{"formula": "AgIn4Ni", "sg": "P4/nbm", "xc": "r²SCAN", "volume per atom [Å^3/atom]": 20.3}